LDA run on magnesium aluminate (space group I41/amd), tungsten substitutional on magnesium (W_Mg), substituted fraction x = 1/4 finished: M_tot per cell = 3.973 μB, highest spin magnetic moment among all atomic sites = 2.895 μB
TM run on K2Mn3S4 (space group P2/c), neutral H interstitial, 36-atom cell (remark: not the ground state) finished: M_tot per cell = 59 μB, highest spin magnetic moment among all atomic sites = 4.332 μB
r²SCAN+rVV10 run on yttrium fluoroselenide (space group P4/nmm), neutral vacant yttrium site (Va_Y), 24-atom host supercell (remark: doubtful: the moment doesn't fit the electron count, so bands are partly filled on this k-mesh) finished: M_tot per cell = 0.778 μB, highest spin magnetic moment among all atomic sites = 0.374 μB
GGA-PBEsol run on sodium sulfite (space group P-3), neutral sodium antisite on the sulfur site (Na_S), 36-atom host supercell finished: M_tot per cell = 3 μB, highest spin magnetic moment among all atomic sites = 0.932 μB
r²SCAN run on beta-boron oxide, phosphorus substitutional on oxygen (P_O) (3-fold site), substituted fraction x = 1/18 (remark: doubtful: the cell isn't fully relaxed) finished: M_tot per cell = 1 μB, highest spin magnetic moment among all atomic sites = 0.319 μB
r²SCAN run on SrSnO3 (space group P21/m), P substituting for O (site 2 of 3), 1 in 18 finished: M_tot per cell = 1 μB, highest spin magnetic moment among all atomic sites = 0.491 μB
r²SCAN+rVV10 run on chalcopyrite CuInSe2 (space group I-42d), Fe substituting for Cu, 12.5% Fe finished: M_tot per cell = 3.074 μB, highest spin magnetic moment among all atomic sites = 2.905 μB
r²SCAN+rVV10 run on CoTeBr (space group C2/m), neutral cobalt antisite on the tellurium site (Co_Te), 36-atom host supercell (remark: doubtful) finished: M_tot per cell = 5 μB, highest spin magnetic moment among all atomic sites = 2.308 μB
r²SCAN run on IGZO (space group R3m), manganese substitutional on gallium (Mn_Ga), substituted fraction x = 1/4 finished: M_tot per cell = 4 μB, highest spin magnetic moment among all atomic sites = 3.399 μB
r²SCAN run on Li5CrCl8 (space group Cmmm), neutral Cl vacancy (next to 5 Li), 28-atom cell finished: M_tot per cell = 7 μB, highest spin magnetic moment among all atomic sites = 3.372 μB
r²SCAN+rVV10 run on rhenium dioxide trifluoride (space group P21/c), chlorine substitutional on oxygen (Cl_O) (site 2 of 2), substituted fraction x = 1/16 finished: M_tot per cell = 1 μB
LDA run on Rb2ZnGeSe4 (space group I-42m), P substituting for Se, 1 in 16 finished: M_tot per cell = 1 μB, highest spin magnetic moment among all atomic sites = 0.685 μB
r²SCAN+D3(BJ)-ATM run on AlMgNa2F7 (space group Imma), oxygen substitutional on fluorine (O_F) (next to 1 Al), substituted fraction x = 1/28 finished: M_tot per cell = 1 μB, highest spin magnetic moment among all atomic sites = 0.815 μB
r²SCAN run on RbCN5O2 (space group P1), silicon substitutional on nitrogen (Si_N) (site 4 of 5), substituted fraction x = 1/20 finished: M_tot per cell = 1 μB, highest spin magnetic moment among all atomic sites = 0.549 μB
r²SCAN+D3(BJ) run on TaTe3 (space group P21/m), neutral vacant tellurium site (Va_Te) (site 5 of 6), 32-atom host supercell (remark: doubtful: the moment doesn't fit the electron count, so bands are partly filled on this k-mesh) finished: M_tot per cell = 1.292 μB, highest spin magnetic moment among all atomic sites = 0.316 μB
r²SCAN run on Zn2Hg4Se3Te3 (space group Pm), antimony substitutional on tellurium (Sb_Te) (next to 4 Hg), substituted fraction x = 1/6 (remark: doubtful: the moment doesn't fit the electron count, so bands are partly filled on this k-mesh) finished: M_tot per cell = 0.630 μB, highest spin magnetic moment among all atomic sites = 0.144 μB